First-principles data

Crystal, System, Functional, Remark, Defect level (+2/+1) above EV of 4H-SiC [eV]
Si on C's site near the interface of nitrided SiO2 on the polar faces of 4H-SiC, "0.7 Å into the 4H-SiC from interface 1, the Si face, (0001), of 4H-SiC against nitrided SiO2, at a site bonded to 4 Si", TASK, one site in one model; one charge is only metastable; includes a wider rearrangement of the stack; the same calculation in HSE06 missed its lab check, -0.47